Computed values

## TiB/InGaP₂(110) Schottky junction
r2SCAN results
interface energy E_int: 1.18 J m⁻²

## BaGe on 4H-SiC(0001)
r2SCAN results
interface energy E_int: 1.92 J m⁻²

## HfGa3 on SiGe(110)
r2SCAN results
interface energy E_int: 0.92 J m⁻²

## SrSi/β-Ga₂O₃(100) Schottky junction
r2SCAN results
interface energy E_int: -3.31 J m⁻²

## V₃Rh/CdZnTe₂(110) Schottky junction
r2SCAN results
interface energy E_int: 1.56 J m⁻²

## YB₁₂/Cd₂SeTe(001) Schottky junction
r2SCAN results
interface energy E_int: 1.60 J m⁻²

## PtGe2 on CdSe(0001)
r2SCAN results
interface energy E_int: 0.89 J m⁻²

## RuB₂/Ge(100) Schottky junction
r2SCAN results
interface energy E_int: 1.45 J m⁻²

## Nb/β-Ga₂O₃(100) Schottky junction
r2SCAN results
interface energy E_int: -2.21 J m⁻²

## Pt7Cu on ZnO(10-10)
r2SCAN results
interface energy E_int: 1.59 J m⁻²

## Pd3Sn on GaSb(110)
r2SCAN results
interface energy E_int: 0.17 J m⁻²

## LaGa2 on Si(001)
r2SCAN results
interface energy E_int: 0.59 J m⁻²

## SrVO₃/AlGaN₂(0001) Schottky junction
r2SCAN results
interface energy E_int: -0.86 J m⁻²

## Ti/AlSb(001) Schottky junction
r2SCAN results
interface energy E_int: 0.11 J m⁻²

## NiP/Ga₂AsSb(001) Schottky junction
r2SCAN results
interface energy E_int: 0.97 J m⁻²

## Zn/AlP(001) Schottky junction
r2SCAN results
interface energy E_int: 0.60 J m⁻²